Simulation summary

| compound | symmetry | case | method | result |
|---|---|---|---|---|
| SbTe5 | P2/m | In substituting for Sb, 1 in 4 | MS-B86bl | density of states within about 0.4 eV of the Fermi level 0.424 states/eV per atom |
| barium copper phosphide (BaCu2P2) | P4/nmm | (100) face, 6.3 Å slab | EV93 | calculated band gap 0.00 eV |